Computed values

1. CrPt6Sb (P4/mmm): MACE-MPA-0 (machine-learned potential) (remark: without LO-TO splitting) highest-frequency Γ mode without LO–TO splitting 196 cm^-1